DFT results

Compound  Space group  Theory  Lowest optical-branch frequency at the BZ center (negative for an imaginary mode) [cm-1]
ordered In0.25Ga0.5Al0.25Sb0.5As0.5  Cm, monoclinic  GGA-PBEsol  42.86
CsSnH  Ama2  r²SCAN  38.50